Simulation summary

compound, theory, remark, result
film of Ag3Sn (001) on HoTe (100), r2SCAN+rVV10, -, work of separation per unit area 1.22 J/m2; shortest nearest-neighbour distance across the interface 3.01 Å; junction contact potential 1.10 eV
film of TlAlF4 (001) on NdN (100), r2SCAN+rVV10, -, work of separation per unit area 0.437 J/m2; shortest nearest-neighbour distance across the interface 2.64 Å; interface dipole Δ 0.00764 eV
Ru3Zr/amorphous SiO2, r2SCAN, a learned potential made the glass, effective workfunction Φ_eff 4.10 eV; work function of the separated electrode 3.79 eV; unrelaxed W_sep 1.72 J/m2
ZrS2 (0001)/SrMg2Sb2 (0001) heterointerface, r2SCAN+rVV10 with HSE06 band edges, -, VBM of ZrS2 relative to SrMg2Sb2 -1.16 eV; CBM of ZrS2 relative to SrMg2Sb2 -0.785 eV
Pm-3m KTaO3(100) on P21/c Ca3WO6(001), r2SCAN+rVV10, -, work of separation per unit area 1.23 J/m2; shortest nearest-neighbour distance across the interface 2.08 Å; interface dipole Δ 0.224 eV
film of Sc2Te3 (001) on BeSe (110), r2SCAN+rVV10, -, work of separation per unit area 0.186 J/m2; shortest nearest-neighbour distance across the interface 2.59 Å; interface dipole Δ 0.0996 eV
P4/mmm SrNb4O6(001) on Fm-3m MgO(100), r2SCAN+rVV10 with HSE06 band edges, this method failed a lab check: a barrier's change between two metals on one substrate, Schottky barrier height for electrons 3.25 eV; Schottky barrier height for holes 3.44 eV
Mn3Pd on amorphous ZrO2, r2SCAN, a learned potential made the glass, work function of the separated electrode 4.35 eV; unrelaxed W_sep 1.83 J/m2
Si0.84375Ge0.125Sn0.03125/Si0.75Ge0.25 on Si0.75Ge0.25(001), HSE06 + SOC, -, CBM of Si0.75Ge0.25 relative to Si0.84375Ge0.125Sn0.03125 0.0274 eV; VBM of Si0.84375Ge0.125Sn0.03125 relative to Si0.75Ge0.25 -0.0101 eV; theoretical band gap E_g of Si0.84375Ge0.125Sn0.03125 1.00 eV; theoretical band gap E_g of Si0.75Ge0.25 1.02 eV
film of ScGe (010) on cubic TaN (100), r2SCAN+rVV10, -, work of separation per unit area 1.88 J/m2; shortest nearest-neighbour distance across the interface 2.12 Å; junction contact potential -0.0744 eV
Ir(111) on Sb2O3(100) (valentinite structure), r2SCAN+rVV10 with HSE06 band edges, -, Schottky barrier height for electrons 1.44 eV
"P63mc CdBr2(0001) [4H polytype] on I4/mcm TlInSe2(110), fit 2", r2SCAN+rVV10, -, work of separation per unit area 0.183 J/m2; shortest nearest-neighbour distance across the interface 3.65 Å; interface dipole Δ -0.0685 eV